- Hg3Te2Br2 [I213], holes: HSE06 + SOC maximum S²σ/τ at room temperature 29 ×10¹⁰ W/(m K² s), maximum S²σ/τ at 600 K 44 ×10¹⁰ W/(m K² s), maximum S²σ/τ at 900 K 49 ×10¹⁰ W/(m K² s)
- TiPtSi [F-43m]: r2SCAN (remark: signs depend on the cell's orientation) 41 component of the linear electro-optic tensor r -0.91 pm/V
- tetragonal Cu₂La₂O₂TeSe [P4mm]: r2SCAN mean polar LO phonon energy 35 meV
- Sr7H12Cl2 [P-6]: r2SCAN maximum polar LO phonon wavenumber 1080 cm^-1